DFT results

1. NbCrSrBaO6 (F-43m, No. 216), no spin: GGA-PBEsol atomic volume 12.1 A^3/atom
2. Al2Ni5U (I4/mmm, No. 139): LDA atomic volume 12.3 A^3/atom